SnCdTl2Se4 [I-42m] by r²SCAN+rVV10, from the elastic constants => longitudinal sound velocity vl (polycrystalline average) 2.69 km/s, polycrystalline shear wave velocity vs 1.46 km/s, Debye temperature θD calculated from elastic constants 158 K
rhodium oxyhydroxide (RhO(OH)) [Pmn21] by DFT (r2SCAN) => volume per atom 8.2 Å³ per atom
MnRbOCl2 [I4/mcm] by r²SCAN+U => volume per atom 20.9 Å³ per atom
MnNbKH6 [C2/c] by DFT (r2SCAN) => volume per atom 12.1 Å³ per atom
Be2Mo3N4 [P-3m1] by DFT (PBE) => E_f -0.48 eV atom⁻¹
Bi2FeZr6 [P-62m] by DFT (r2SCAN) => density ρ 8.44 g cm⁻³, energy above the convex hull of competing phases -18 meV per atom, cohesive energy of the solid 5.16 eV atom⁻¹, electronic DOS g(EF) 0.62 per eV per atom
uranium nitride bromide (UNBr) [Cmme] by r²SCAN+rVV10 => E_f -1.84 eV atom⁻¹
TeO3 [Pnma] by DFT (r2SCAN) => magnetization M 0.00 μB per atom
BiLaSb4 [C2/m] by DFT (r2SCAN) => volume per atom 32.2 Å³ per atom
Mn3Fe2Co [P3m1] by DFT (r2SCAN) => E_f 0.01 eV atom⁻¹
In3Pt3Mg2Nd [Amm2] by DFT (r2SCAN) => E_f -0.77 eV atom⁻¹
PrB2O4Br [P-1] by DFT (PBE) (remark: 4f levels left out) => calculated Eg^dir 4.04 eV
Cr5F13 [C2/m] by hybrid DFT (HSE06) => E_f -2.94 eV atom⁻¹
Cu2CaS2 [P-3m1] by DD-r²SCANH with spin-orbit coupling => minimum direct energy gap less the fundamental gap with the dielectric-dependent hybrid DD-r²SCANH 0.00 eV
SnNaAs [P63mc] by r²SCAN+rVV10 => E_f -0.41 eV atom⁻¹
delafossite CuGaO2 [R-3m] by r²SCANh => magnetization M 0.00 μB per atom
iron dioxide (FeO2) [Fddd] by r²SCAN+U => magnetization M 0.00 μB per atom
MnCu3Se2S2 [Cmm2] by DFT (r2SCAN) => volume per atom 20.9 Å³ per atom
RhHgF6 [R-3] by DFT (r2SCAN) => E_f -1.68 eV atom⁻¹
cobalt hexafluorozirconate (CoZrF6) [R-3m] by r²SCAN+U => magnetization M 0.00 μB per atom
ZnCaGe [P63/mmc] by DFT (r2SCAN) => volume per atom 21.6 Å³ per atom
CsV2HS2 [P4/mmm], element: V by PBEsol+U+V (U and V by linear response) => maximum atomic moment m_max within PBEsol+U+V 1.96 Bohr magnetons
epsilon-molybdic oxide by hybrid DFT (HSE06) => calculated E_gap 3.30 eV; vs measured: MoO3 (Pnma): band gap = 2.9 eV (direct)
MnB2O4 [Ama2] by r²SCAN+U => calculated E_gap 4.44 eV